DFT results

CuAu-type CuInS2 was studied in optB88-vdW, where its shear modulus (Hill average) equals 22.94 GPa, its Young's modulus (Hill average) equals 61.57 GPa, its highest zone-centre vibration of the computed cell equals 304.2 cm⁻¹, its Poisson's ratio (Hill average) equals 0.342, its longitudinal speed of sound in a polycrystal equals 4.580 km/s and its transverse speed of sound in a polycrystal equals 2.245 km/s.
orthorhombic AlIn4P4Sb (Imm2) was studied in BEEF-vdW, where its hole mass (harmonic mean over directions) equals 0.106 m_e and its energy of mixing from In4AlSb5 and In4AlP5 in the Imm2 structure equals 30.12 meV/atom.
tetragonal HNSr (I4mm) was studied in optB88-vdW, where its bulk modulus equals 60 GPa.
Within MS2, orthorhombic ordered Ta0.5Nb0.5W (Imm2) is found to have an energy of formation of -0.1 eV/atom.
Within rVV10, monoclinic Cl2O2Pb2Sr (C2/m) is found to have an energy of formation of -1.9 eV/atom.
Within SevenNet-l3i5 (machine-learned potential), trigonal O2SrZn (P3_121) is found to have a bulk modulus of 90 GPa.
Within DFT (r2SCAN), BaPdSnSi2 (I4mm) (+3% shear strain between [001] and [110]) is found to have a density of states within about 0.2 eV of the Fermi level of 0.346 states/eV per atom, an energy relative to the unstrained cell of 3.005 meV/atom and a shear stress of 1.404 GPa.
hexagonal Si5Zr3 (P-62m) was studied in DFT (r2SCAN), where its energy of formation equals -0.6 eV/atom.
Within DFT (LDA), hexagonal STa (P-6m2) is found to have a volume of 15 Å³/atom.
Within DFT-PBEsol, tetragonal Ba4GeMn4Sn3 (I4mm) (remark: not the ground state) is found to have a bulk modulus of 33 GPa.
Within hybrid DFT (HSE06), In4Ni4BiSb3 (P-43m) (remark: without LO-TO splitting) is found to have a top optical phonon of 184 cm-1.
Within HSEsol, LaAu2Ge2 (I4/mmm) is found to have a lowest optical phonon at the zone centre (negative if imaginary) of 31.62 cm⁻¹.